DFT results

zinc-blende GaP [F-43m], interstitial C
functional: DFT (r2SCAN)
remark: this charge state isn't settled
d_NN(C–P) at q = 0: 1.69 Å